Relaxed structures from a DFT study of the etch step *Sn + *OH + HCl(g) → *Sn-Cl + H2O(g) (HCl turning OH into H2O; once the site has reacted with 1 HCl) on bare rutile SnO2(110)

They can include metastable forms, forms that only their symmetry keeps from distorting, and reference structures, such as a clean host or a free molecule. Many lattices were held, and may come from another functional. Learned potentials proposed many of the starting structures, and made any amorphous part.

A slab (1 Cl, 1 H, 96 O and 48 Sn atoms), relaxed in r2SCAN+rVV10 with the first 72 atoms held:
146
Lattice="11.7086 0 0 4.0184 10.9974 0 0 0 30" pbc="T T F"
O 7.163 0.916 6
O 9.784 2.749 6
O 12.405 4.582 6
O 3.318 6.415 6
O 5.939 8.248 6
O 8.56 10.081 6
Sn 5.852 0 7.164
Sn 8.473 1.833 7.164
Sn 11.095 3.666 7.164
Sn 13.716 5.498 7.164
Sn 4.628 7.331 7.164
Sn 7.25 9.164 7.164
O 9.682 0.104 7.285
O 4.644 1.728 7.286
O 12.303 1.937 7.285
O 7.265 3.561 7.286
O 3.216 3.77 7.285
O 9.886 5.394 7.286
O 5.837 5.603 7.285
O 12.507 7.226 7.286
O 8.458 7.436 7.285
O 3.42 9.059 7.286
O 11.079 9.269 7.285
O 6.041 10.892 7.286
Sn 11.706 0 7.57
Sn 2.619 1.833 7.57
Sn 5.24 3.666 7.57
Sn 7.861 5.498 7.57
Sn 10.482 7.331 7.57
Sn 13.104 9.164 7.57
O 7.163 0.916 8.616
O 9.784 2.749 8.616
O 12.405 4.582 8.616
O 3.318 6.415 8.616
O 5.939 8.248 8.616
O 8.56 10.08 8.616
O 11.706 0 9.556
O 2.619 1.833 9.556
O 5.24 3.666 9.556
O 7.861 5.499 9.556
O 10.482 7.332 9.556
O 13.103 9.165 9.556
Sn 7.163 0.916 10.634
Sn 9.784 2.749 10.634
Sn 12.405 4.582 10.634
Sn 3.317 6.415 10.634
Sn 5.939 8.248 10.634
Sn 8.56 10.081 10.634
O 9.226 0.756 10.745
O 5.099 1.077 10.744
O 11.847 2.589 10.745
O 7.72 2.91 10.744
O 2.76 4.421 10.745
O 10.341 4.743 10.744
O 5.381 6.254 10.745
O 12.962 6.576 10.744
O 8.002 8.087 10.745
O 3.875 8.409 10.744
O 10.623 9.92 10.745
O 6.496 10.242 10.744
Sn 1.308 0.916 10.898
Sn 3.929 2.749 10.898
Sn 6.551 4.582 10.898
Sn 9.172 6.415 10.898
Sn 11.793 8.248 10.898
Sn 14.414 10.081 10.898
O 11.706 0 12.166
O 2.619 1.833 12.166
O 5.24 3.666 12.166
O 7.861 5.498 12.166
O 10.482 7.331 12.166
O 13.104 9.164 12.166
O 7.196 0.922 12.731
O 12.388 4.553 12.731
O 3.315 6.423 12.719
O 5.934 8.255 12.724
O 8.554 10.086 12.719
O 9.792 2.737 12.754
Sn 5.859 0.005 13.974
Sn 13.708 5.493 13.974
Sn 4.627 7.329 13.994
Sn 7.252 9.164 13.993
O 4.687 1.675 14.121
Sn 8.491 1.845 14.064
Sn 11.076 3.654 14.063
O 3.18 3.829 14.136
O 5.794 5.661 14.141
O 12.542 7.168 14.121
O 8.418 7.496 14.141
O 11.036 9.322 14.136
O 9.655 0.15 14.193
Sn 2.63 1.837 14.234
O 12.269 1.979 14.193
O 7.301 3.511 14.157
O 9.92 5.343 14.156
O 3.461 9.007 14.16
Sn 13.096 9.155 14.235
O 6.077 10.835 14.159
Sn 5.243 3.666 14.258
Sn 7.861 5.499 14.26
Sn 10.481 7.329 14.258
Sn 4.019 10.993 14.255
O 7.134 0.904 15.331
O 12.426 4.605 15.331
O 3.311 6.424 15.338
O 5.937 8.251 15.341
O 8.554 10.09 15.338
O 9.779 2.757 15.439
O 2.695 1.816 16.25
O 5.223 3.679 16.282
O 7.834 5.539 16.28
O 10.477 7.351 16.282
O 13.093 9.086 16.25
O 4.058 10.938 16.322
Sn 7.158 0.907 17.317
Sn 12.415 4.584 17.317
Sn 3.315 6.423 17.327
Sn 5.949 8.233 17.324
Sn 8.553 10.086 17.327
O 9.18 0.746 17.453
O 11.873 2.629 17.455
O 7.713 2.832 17.541
Sn 9.783 2.751 17.541
O 10.417 4.723 17.542
Sn 1.362 0.964 17.616
O 5.129 1.016 17.64
O 2.73 4.479 17.613
O 5.331 6.314 17.632
O 13.01 6.527 17.64
O 7.964 8.155 17.63
O 3.92 8.384 17.64
O 10.58 9.968 17.611
Sn 14.352 10.047 17.617
O 6.504 10.19 17.641
Sn 6.559 4.568 17.73
Sn 9.183 6.403 17.731
Sn 11.776 8.236 17.75
Sn 3.947 2.762 17.75
O 11.683 0.033 18.912
O 2.603 1.826 18.887
O 5.239 3.685 18.922
O 7.869 5.488 18.895
O 10.465 7.342 18.921
O 13.115 9.178 18.887
H 11.256 0.643 19.547
Cl 9.929 2.536 19.921

A slab (2 Cl, 2 H, 96 O and 48 Sn atoms), relaxed in r2SCAN+rVV10 with the first 72 atoms held:
148
Lattice="11.7086 0 0 4.0184 10.9974 0 0 0 30" pbc="T T F"
O 7.163 0.916 6
O 9.784 2.749 6
O 12.405 4.582 6
O 3.318 6.415 6
O 5.939 8.248 6
O 8.56 10.081 6
Sn 5.852 0 7.164
Sn 8.473 1.833 7.164
Sn 11.095 3.666 7.164
Sn 13.716 5.498 7.164
Sn 4.628 7.331 7.164
Sn 7.25 9.164 7.164
O 9.682 0.104 7.285
O 4.644 1.728 7.286
O 12.303 1.937 7.285
O 7.265 3.561 7.286
O 3.216 3.77 7.285
O 9.886 5.394 7.286
O 5.837 5.603 7.285
O 12.507 7.226 7.286
O 8.458 7.436 7.285
O 3.42 9.059 7.286
O 11.079 9.269 7.285
O 6.041 10.892 7.286
Sn 11.706 0 7.57
Sn 2.619 1.833 7.57
Sn 5.24 3.666 7.57
Sn 7.861 5.498 7.57
Sn 10.482 7.331 7.57
Sn 13.104 9.164 7.57
O 7.163 0.916 8.616
O 9.784 2.749 8.616
O 12.405 4.582 8.616
O 3.318 6.415 8.616
O 5.939 8.248 8.616
O 8.56 10.08 8.616
O 11.706 0 9.556
O 2.619 1.833 9.556
O 5.24 3.666 9.556
O 7.861 5.499 9.556
O 10.482 7.332 9.556
O 13.103 9.165 9.556
Sn 7.163 0.916 10.634
Sn 9.784 2.749 10.634
Sn 12.405 4.582 10.634
Sn 3.317 6.415 10.634
Sn 5.939 8.248 10.634
Sn 8.56 10.081 10.634
O 9.226 0.756 10.745
O 5.099 1.077 10.744
O 11.847 2.589 10.745
O 7.72 2.91 10.744
O 2.76 4.421 10.745
O 10.341 4.743 10.744
O 5.381 6.254 10.745
O 12.962 6.576 10.744
O 8.002 8.087 10.745
O 3.875 8.409 10.744
O 10.623 9.92 10.745
O 6.496 10.242 10.744
Sn 1.308 0.916 10.898
Sn 3.929 2.749 10.898
Sn 6.551 4.582 10.898
Sn 9.172 6.415 10.898
Sn 11.793 8.248 10.898
Sn 14.414 10.081 10.898
O 11.706 0 12.166
O 2.619 1.833 12.166
O 5.24 3.666 12.166
O 7.861 5.498 12.166
O 10.482 7.331 12.166
O 13.104 9.164 12.166
O 7.201 0.918 12.728
O 12.39 4.547 12.728
O 3.33 6.453 12.727
O 8.52 10.082 12.727
O 9.796 2.731 12.756
O 5.924 8.269 12.755
Sn 5.851 0.001 13.956
Sn 13.714 5.5 13.956
O 4.693 1.681 14.107
Sn 8.486 1.847 14.062
Sn 11.077 3.658 14.062
O 3.186 3.836 14.105
O 12.534 7.164 14.107
Sn 4.643 7.341 14.062
Sn 7.234 9.153 14.062
O 11.027 9.319 14.105
O 9.653 0.151 14.205
Sn 2.639 1.849 14.205
O 12.269 1.98 14.205
O 7.302 3.51 14.153
O 9.921 5.341 14.153
O 5.799 5.658 14.151
O 8.419 7.49 14.151
O 3.451 9.019 14.207
Sn 13.081 9.151 14.206
O 6.067 10.849 14.207
Sn 11.705 0.001 14.251
Sn 5.244 3.67 14.26
Sn 7.86 5.5 14.265
Sn 10.476 7.33 14.26
O 7.134 0.901 15.329
O 12.429 4.603 15.329
O 3.292 6.396 15.329
O 8.586 10.098 15.328
O 9.778 2.757 15.44
O 5.943 8.241 15.439
O 2.726 1.912 16.209
O 12.992 9.091 16.209
O 5.239 3.67 16.287
O 7.857 5.503 16.286
O 10.479 7.333 16.287
O 11.704 0.002 16.365
Sn 7.155 0.911 17.314
Sn 12.412 4.587 17.315
Sn 3.307 6.415 17.315
Sn 8.563 10.091 17.314
O 9.192 0.737 17.459
Sn 1.432 1.006 17.49
O 11.876 2.614 17.459
Sn 9.785 2.747 17.531
Sn 5.934 8.254 17.529
O 3.843 8.388 17.456
Sn 14.287 9.995 17.491
O 6.526 10.264 17.455
O 5.131 1.026 17.631
O 7.727 2.826 17.59
O 2.72 4.475 17.635
O 10.417 4.707 17.59
O 5.3 6.294 17.595
O 12.999 6.527 17.632
O 7.993 8.176 17.594
O 10.586 9.976 17.635
Sn 6.552 4.586 17.733
Sn 9.168 6.415 17.733
Sn 3.968 2.781 17.764
Sn 11.749 8.222 17.765
O 2.593 1.819 18.857
O 5.26 3.676 18.939
O 7.86 5.5 18.9
O 10.464 7.317 18.94
O 13.125 9.183 18.858
O 11.704 0.003 19.065
H 11.224 0.689 19.62
H 4.495 10.313 19.619
Cl 10.035 2.385 19.927
Cl 5.68 8.618 19.925

A slab (2 Cl, 95 O and 48 Sn atoms), relaxed in r2SCAN+rVV10 with the first 72 atoms held:
145
Lattice="11.7086 0 0 4.0184 10.9974 0 0 0 30" pbc="T T F"
O 7.163 0.916 6
O 9.784 2.749 6
O 12.405 4.582 6
O 3.318 6.415 6
O 5.939 8.248 6
O 8.56 10.081 6
Sn 5.852 0 7.164
Sn 8.473 1.833 7.164
Sn 11.095 3.666 7.164
Sn 13.716 5.498 7.164
Sn 4.628 7.331 7.164
Sn 7.25 9.164 7.164
O 9.682 0.104 7.285
O 4.644 1.728 7.286
O 12.303 1.937 7.285
O 7.265 3.561 7.286
O 3.216 3.77 7.285
O 9.886 5.394 7.286
O 5.837 5.603 7.285
O 12.507 7.226 7.286
O 8.458 7.436 7.285
O 3.42 9.059 7.286
O 11.079 9.269 7.285
O 6.041 10.892 7.286
Sn 11.706 0 7.57
Sn 2.619 1.833 7.57
Sn 5.24 3.666 7.57
Sn 7.861 5.498 7.57
Sn 10.482 7.331 7.57
Sn 13.104 9.164 7.57
O 7.163 0.916 8.616
O 9.784 2.749 8.616
O 12.405 4.582 8.616
O 3.318 6.415 8.616
O 5.939 8.248 8.616
O 8.56 10.08 8.616
O 11.706 0 9.556
O 2.619 1.833 9.556
O 5.24 3.666 9.556
O 7.861 5.499 9.556
O 10.482 7.332 9.556
O 13.103 9.165 9.556
Sn 7.163 0.916 10.634
Sn 9.784 2.749 10.634
Sn 12.405 4.582 10.634
Sn 3.317 6.415 10.634
Sn 5.939 8.248 10.634
Sn 8.56 10.081 10.634
O 9.226 0.756 10.745
O 5.099 1.077 10.744
O 11.847 2.589 10.745
O 7.72 2.91 10.744
O 2.76 4.421 10.745
O 10.341 4.743 10.744
O 5.381 6.254 10.745
O 12.962 6.576 10.744
O 8.002 8.087 10.745
O 3.875 8.409 10.744
O 10.623 9.92 10.745
O 6.496 10.242 10.744
Sn 1.308 0.916 10.898
Sn 3.929 2.749 10.898
Sn 6.551 4.582 10.898
Sn 9.172 6.415 10.898
Sn 11.793 8.248 10.898
Sn 14.414 10.081 10.898
O 11.706 0 12.166
O 2.619 1.833 12.166
O 5.24 3.666 12.166
O 7.861 5.498 12.166
O 10.482 7.331 12.166
O 13.104 9.164 12.166
O 7.197 0.927 12.732
O 12.382 4.553 12.731
O 3.307 6.435 12.718
O 5.926 8.266 12.724
O 8.545 10.097 12.718
O 9.79 2.739 12.757
Sn 5.86 0.008 13.971
Sn 13.705 5.494 13.971
Sn 4.625 7.332 13.994
Sn 7.25 9.167 13.994
O 4.688 1.679 14.129
Sn 8.49 1.85 14.071
Sn 11.072 3.656 14.071
O 3.18 3.831 14.117
O 5.793 5.665 14.127
O 12.539 7.169 14.129
O 8.415 7.499 14.127
O 11.034 9.323 14.118
O 9.656 0.152 14.199
Sn 2.629 1.843 14.229
O 12.267 1.978 14.199
O 7.298 3.514 14.162
O 9.918 5.346 14.161
O 3.46 9.015 14.188
Sn 13.09 9.158 14.23
O 6.069 10.839 14.187
Sn 11.704 0.003 14.27
Sn 5.24 3.673 14.256
Sn 7.858 5.504 14.259
Sn 10.476 7.334 14.256
O 7.145 0.886 15.33
O 12.439 4.589 15.329
O 3.312 6.415 15.332
O 5.94 8.246 15.338
O 8.561 10.086 15.332
O 9.787 2.745 15.447
O 2.691 1.852 16.243
O 13.061 9.104 16.244
O 5.206 3.711 16.277
O 7.818 5.56 16.275
O 10.452 7.378 16.278
O 4.032 10.975 16.385
Sn 7.158 0.911 17.317
Sn 12.411 4.585 17.317
Sn 3.312 6.419 17.321
Sn 5.945 8.239 17.321
Sn 8.559 10.088 17.321
O 9.178 0.753 17.504
O 11.867 2.633 17.504
O 7.695 2.842 17.468
O 10.414 4.743 17.469
Sn 1.396 0.995 17.611
O 5.13 1.024 17.61
Sn 9.769 2.771 17.567
O 2.726 4.483 17.629
O 5.326 6.323 17.643
O 13.001 6.529 17.61
O 7.957 8.163 17.642
O 3.905 8.382 17.591
O 10.578 9.973 17.628
Sn 14.311 10.026 17.612
O 6.511 10.203 17.592
Sn 3.967 2.78 17.746
Sn 6.561 4.577 17.727
Sn 9.174 6.405 17.727
Sn 11.752 8.224 17.747
O 2.647 1.828 18.884
O 5.256 3.689 18.924
O 7.859 5.503 18.892
O 10.456 7.325 18.924
O 13.099 9.137 18.885
Cl 4.05 10.95 19.445
Cl 9.753 2.791 19.919

A slab (2 Cl, 95 O and 48 Sn atoms), relaxed in r2SCAN+rVV10 with the first 72 atoms held:
145
Lattice="11.7086 0 0 4.0184 10.9974 0 0 0 30" pbc="T T F"
O 7.163 0.916 6
O 9.784 2.749 6
O 12.405 4.582 6
O 3.318 6.415 6
O 5.939 8.248 6
O 8.56 10.081 6
Sn 5.852 0 7.164
Sn 8.473 1.833 7.164
Sn 11.095 3.666 7.164
Sn 13.716 5.498 7.164
Sn 4.628 7.331 7.164
Sn 7.25 9.164 7.164
O 9.682 0.104 7.285
O 4.644 1.728 7.286
O 12.303 1.937 7.285
O 7.265 3.561 7.286
O 3.216 3.77 7.285
O 9.886 5.394 7.286
O 5.837 5.603 7.285
O 12.507 7.226 7.286
O 8.458 7.436 7.285
O 3.42 9.059 7.286
O 11.079 9.269 7.285
O 6.041 10.892 7.286
Sn 11.706 0 7.57
Sn 2.619 1.833 7.57
Sn 5.24 3.666 7.57
Sn 7.861 5.498 7.57
Sn 10.482 7.331 7.57
Sn 13.104 9.164 7.57
O 7.163 0.916 8.616
O 9.784 2.749 8.616
O 12.405 4.582 8.616
O 3.318 6.415 8.616
O 5.939 8.248 8.616
O 8.56 10.08 8.616
O 11.706 0 9.556
O 2.619 1.833 9.556
O 5.24 3.666 9.556
O 7.861 5.499 9.556
O 10.482 7.332 9.556
O 13.103 9.165 9.556
Sn 7.163 0.916 10.634
Sn 9.784 2.749 10.634
Sn 12.405 4.582 10.634
Sn 3.317 6.415 10.634
Sn 5.939 8.248 10.634
Sn 8.56 10.081 10.634
O 9.226 0.756 10.745
O 5.099 1.077 10.744
O 11.847 2.589 10.745
O 7.72 2.91 10.744
O 2.76 4.421 10.745
O 10.341 4.743 10.744
O 5.381 6.254 10.745
O 12.962 6.576 10.744
O 8.002 8.087 10.745
O 3.875 8.409 10.744
O 10.623 9.92 10.745
O 6.496 10.242 10.744
Sn 1.308 0.916 10.898
Sn 3.929 2.749 10.898
Sn 6.551 4.582 10.898
Sn 9.172 6.415 10.898
Sn 11.793 8.248 10.898
Sn 14.414 10.081 10.898
O 11.706 0 12.166
O 2.619 1.833 12.166
O 5.24 3.666 12.166
O 7.861 5.498 12.166
O 10.482 7.331 12.166
O 13.104 9.164 12.166
O 7.212 0.911 12.728
O 12.392 4.534 12.728
O 3.329 6.464 12.727
O 8.51 10.086 12.728
O 9.803 2.72 12.76
O 5.918 8.277 12.76
Sn 5.851 0 13.952
Sn 13.715 5.498 13.951
O 4.697 1.682 14.092
Sn 8.488 1.847 14.072
O 7.303 3.509 14.147
Sn 11.075 3.657 14.072
O 3.19 3.837 14.092
O 9.921 5.339 14.146
O 5.8 5.657 14.146
O 12.532 7.16 14.092
Sn 4.646 7.34 14.072
O 8.419 7.488 14.146
Sn 7.234 9.15 14.072
O 11.024 9.315 14.092
O 9.66 0.145 14.234
Sn 2.647 1.853 14.194
O 12.271 1.971 14.234
O 3.45 9.025 14.235
Sn 13.074 9.144 14.194
O 6.062 10.852 14.235
Sn 11.706 -0.001 14.256
Sn 5.247 3.67 14.261
Sn 7.861 5.499 14.265
Sn 10.475 7.326 14.261
O 7.129 0.896 15.325
O 12.434 4.606 15.325
O 3.288 6.389 15.325
O 8.593 10.099 15.325
O 9.782 2.751 15.446
O 5.941 8.243 15.446
O 2.767 1.936 16.191
O 12.954 9.06 16.191
O 5.245 3.668 16.287
O 7.86 5.498 16.281
O 10.477 7.327 16.287
O 15.725 10.995 16.472
Sn 7.151 0.912 17.315
Sn 12.411 4.59 17.315
Sn 3.311 6.404 17.315
Sn 8.57 10.082 17.315
O 9.182 0.712 17.413
Sn 1.49 1.042 17.445
O 11.902 2.614 17.412
O 3.82 8.38 17.412
Sn 14.232 9.952 17.445
O 6.539 10.282 17.414
O 5.132 1.024 17.633
Sn 9.797 2.728 17.554
O 7.728 2.822 17.567
O 2.722 4.469 17.632
O 10.42 4.703 17.567
O 5.302 6.29 17.567
O 12.999 6.525 17.633
O 7.994 8.173 17.567
Sn 5.926 8.265 17.553
O 10.59 9.971 17.632
Sn 6.56 4.587 17.732
Sn 9.162 6.406 17.731
Sn 3.991 2.791 17.774
Sn 11.731 8.203 17.774
O 2.603 1.82 18.857
O 5.271 3.687 18.949
O 7.862 5.495 18.901
O 10.451 7.307 18.948
O 13.12 9.174 18.857
Cl 10.064 2.35 19.871
Cl 5.658 8.644 19.871
